DFT results

Task: estimate the DFT-r2SCAN result for a Ga atom (bonded to 4 O; 2.45 Å from the defect) at interstitial H (charge -1; as H on metal; nearest metals Ga at 1.5 Å, Ga at 2.5 Å, Ga at 2.8 Å, Ga at 2.9 Å and Ga at 2.9 Å) in amorphous gallium zinc oxide with an atomic Ga:Zn ratio of 5:1 (remark: not checked against measurements; a learned potential made the glass; usually not the lowest form at this charge; includes a lasting rearrangement of the glass; without the cell's charged background, about 0.2 eV higher per unit of positive charge; with the core hole its sign may differ).
Answer: Ga 1s binding energy shift without final-state effects, relative to the Ga average in the defect-free film 0.33 eV and change in the atom's initial-state Ga 1s binding energy on introducing the defect -0.06 eV